- rhombohedral Ba₃Ta₂S₈ in R3̄m: r2SCAN+rVV10 mean Bader charge (Ba) 1.56 e, mean Bader charge (Ta) 2.08 e, mean Bader charge (S) -1.10 e
- hexagonal BaPt₂ in P6/mmm: r²SCAN mean Bader charge (Ba) 1.38 e, mean Bader charge (Pt) -0.69 e
- orthorhombic GaTa₂F₁₁ in Ibam: r²SCAN mean Bader charge (Ga) 0.99 e, mean Bader charge (Ta) 3.29 e, mean Bader charge (F) -0.69 e
- orthorhombic YMnInS₃ in Cmcm: r²SCAN mean Bader charge (Y) 2.01 e, mean Bader charge (Mn) 1.11 e, mean Bader charge (In) 0.72 e, mean Bader charge (S) -1.28 e
- Mg3Ag4Ga in Immm: r²SCAN mean Bader charge (Mg) 1.55 e, mean Bader charge (Ag) -0.82 e, mean Bader charge (Ga) -1.36 e
- rhombohedral VGa₁₂Al₆ in R3̄: r²SCAN mean Bader charge (V) 0.23 e, mean Bader charge (Ga) -0.33 e, mean Bader charge (Al) 0.61 e
- monoclinic C₂H₄LiN₅O₆ in C2/c: r2SCAN+rVV10 mean Bader charge (Li) 0.92 e, mean Bader charge (C) 1.44 e, mean Bader charge (O) -0.73 e, mean Bader charge (N) -0.38 e, mean Bader charge (H) 0.62 e
- monoclinic Zr₂NiGeSi in C2/m: r²SCAN mean Bader charge (Zr) 1.44 e, mean Bader charge (Ni) -0.79 e, mean Bader charge (Ge) -1.42 e, mean Bader charge (Si) -0.67 e
- monoclinic CuOsBr₆ in C2/m: r2SCAN+U+rVV10 mean Bader charge (Cu) 0.78 e, mean Bader charge (Os) 1.11 e, mean Bader charge (Br) -0.32 e
- rhombohedral Ba₂CdB₆O₁₂ in R3̄: r²SCAN mean Bader charge (Ba) 1.69 e, mean Bader charge (Cd) 1.41 e, mean Bader charge (B) 2.41 e, mean Bader charge (O) -1.60 e
- monoclinic Rb₄CuF₇ in C2/m: r²SCAN mean Bader charge (Rb) 0.90 e, mean Bader charge (Cu) 1.72 e, mean Bader charge (F) -0.76 e
- tetragonal LaRh₂B₂N in I4/mmm: r²SCAN mean Bader charge (La) 1.72 e, mean Bader charge (Rh) -0.52 e, mean Bader charge (B) 0.75 e, mean Bader charge (N) -2.18 e
- tetragonal InTaO₄ in I4₁md: r²SCAN mean Bader charge (In) 2.05 e, mean Bader charge (Ta) 3.06 e, mean Bader charge (O) -1.28 e
- triclinic Ba₂MoN₃ in P1̄: r²SCAN mean Bader charge (Ba) 1.43 e, mean Bader charge (Mo) 1.78 e, mean Bader charge (N) -1.55 e
- MgIrPtB in Amm2: r²SCAN mean Bader charge (Mg) 1.61 e, mean Bader charge (Ir) -0.96 e, mean Bader charge (Pt) -0.95 e, mean Bader charge (B) 0.30 e
- monoclinic CaLa₂B₁₀O₁₉ in C2: r²SCAN mean Bader charge (Ca) 1.66 e, mean Bader charge (La) 2.29 e, mean Bader charge (B) 2.43 e, mean Bader charge (O) -1.61 e
- orthorhombic La₂CoRhGe₄ in Amm2: r²SCAN mean Bader charge (La) 1.54 e, mean Bader charge (Co) -0.36 e, mean Bader charge (Rh) -0.92 e, mean Bader charge (Ge) -0.45 e
- tetragonal CuMnGaS₄ in P4₁22: r²SCAN mean Bader charge (Cu) 0.62 e, mean Bader charge (Mn) 1.35 e, mean Bader charge (Ga) 1.38 e, mean Bader charge (S) -0.83 e
- monoclinic LaPuNI₂Br in C2/m: r2SCAN+rVV10 mean Bader charge (La) 1.90 e, mean Bader charge (Pu) 1.75 e, mean Bader charge (N) -1.69 e, mean Bader charge (I) -0.63 e, mean Bader charge (Br) -0.69 e
- orthorhombic La₂Ag₄Zn₃ in Fmmm: r²SCAN mean Bader charge (La) 1.41 e, mean Bader charge (Ag) -0.52 e, mean Bader charge (Zn) -0.25 e
- orthorhombic La₂Pd₅Sb₃ in Cmc2₁: r²SCAN mean Bader charge (La) 1.58 e, mean Bader charge (Pd) -0.50 e, mean Bader charge (Sb) -0.22 e
- LaNiPtSb2 in P4/nmm: r²SCAN mean Bader charge (La) 1.59 e, mean Bader charge (Ni) -0.43 e, mean Bader charge (Pt) -0.99 e, mean Bader charge (Sb) -0.09 e
- C6H12PON3 in R3m: r2SCAN+rVV10 mean Bader charge (C) 0.15 e, mean Bader charge (H) 0.06 e, mean Bader charge (P) 3.08 e, mean Bader charge (O) -1.53 e, mean Bader charge (N) -1.05 e
- Sc6RhCu5 in Cmmm: r²SCAN mean Bader charge (Sc) 1.51 e, mean Bader charge (Rh) -2.02 e, mean Bader charge (Cu) -1.41 e
- monoclinic Y₈Ag₂In in C2/m: r²SCAN mean Bader charge (Y) 1.07 e, mean Bader charge (Ag) -2.87 e, mean Bader charge (In) -2.84 e
- tetragonal Ca₃ZnIn₁₂ in P4/mmm: r²SCAN mean Bader charge (Ca) 1.30 e, mean Bader charge (Zn) -0.07 e, mean Bader charge (In) -0.32 e
- monoclinic Rb₃CeAc₂Se₆ in C2/m: r2SCAN+rVV10 mean Bader charge (Rb) 0.79 e, mean Bader charge (Ce) 1.83 e, mean Bader charge (Ac) 2.00 e, mean Bader charge (Se) -1.37 e
- trigonal BaSrCu₂P₂ in P3̄m1: r²SCAN mean Bader charge (Ba) 1.29 e, mean Bader charge (Sr) 1.42 e, mean Bader charge (Cu) -0.04 e, mean Bader charge (P) -1.32 e
- orthorhombic Fr₂Ag₂TiSe₄ in C222: r2SCAN+rVV10 mean Bader charge (Fr) 0.80 e, mean Bader charge (Ag) 0.23 e, mean Bader charge (Ti) 1.64 e, mean Bader charge (Se) -0.93 e
- cubic VZn₆ in Fm3̄m: r²SCAN mean Bader charge (V) 0.82 e, mean Bader charge (Zn) -0.14 e
- Ta2Ni3Se8 in Pbam: r²SCAN mean Bader charge (Ni) 0.34 e, mean Bader charge (Ta) 1.78 e, mean Bader charge (Se) -0.57 e
- Fr2NbAt6 in I4/mmm: r2SCAN+rVV10 mean Bader charge (Fr) 0.81 e, mean Bader charge (Nb) 1.49 e, mean Bader charge (At) -0.52 e